{"formula": "Ba3SiO5", "sg": "I4/mcm", "case": "Rh substituting for Si, 1 in 4", "xc": "r²SCAN", "total magnetic moment per cell [μB]": 1, "highest spin moment of any atom [μB]": 0.474}
{"formula": "IrAlF6(10-10) surface", "sg": "#148", "case": "7.1-Å-thick slab", "xc": "HISS", "calculated direct gap E_g,dir [eV]": 3.433}
{"formula": "Sr2AgCuO4", "sg": "#123", "xc": "LDA+U", "calculated bandgap [eV]": 0.00}
{"formula": "CaIrGaAl(11-20) surface", "sg": "#160", "case": "12.8-Å-thick slab", "xc": "r²SCAN", "avg. NN distance r_NN [Å]": 2.591, "height difference between the highest and lowest nuclei in the film [Å]": 10.89, "minimum nearest-neighbour distance [Å]": 2.407}
{"formula": "ZrPd2Cu(100) surface", "sg": "#59", "case": "4.6-Å-thick slab", "xc": "HSE", "electronic DOS in a window of about ±0.2 eV centered on the Fermi energy [states/eV per atom]": 0.397}
{"formula": "InAl2NAs2", "sg": "Cm", "case": "(010) surface, 7.5 Å film", "xc": "LDA", "conduction band minimum below the vacuum level [eV]": 4.06}
{"formula": "Zr4C2O", "sg": "#12", "xc": "GGA-PBEsol", "lowest q = 0 optical phonon frequency ν_opt (minus sign if imaginary) [cm^-1]": 177.6}
{"formula": "TiZr2TaSe8", "sg": "#12", "xc": "r2SCAN+D3(BJ)", "average bond length from Zr to its 6 closest atoms [Å]": 2.672}
{"formula": "Ba4SnF10(100) surface", "sg": "#87", "case": "9.6-Å-thick slab", "xc": "SevenNet-l3i5 (machine-learned potential)", "surface energy σ [J m⁻²]": 0.63}
{"formula": "La2Cu2O5", "sg": "#55", "case": "Zr incorporated on the La sublattice (ZrLa), sublattice concentration 1/8", "xc": "GGA-PBEsol", "electronic DOS in a window of about ±0.4 eV centered on the Fermi energy [states/eV per atom]": 0.266}
{"formula": "CaMnFeC2", "sg": "Fdd2", "xc": "r²SCAN", "remark": "doubtful", "magnetization M [μB per atom]": 0.18}
{"formula": "NiAu(001) surface", "sg": "#129", "case": "6.9-Å-thick slab", "xc": "HSE", "work function Φ [eV]": 4.91}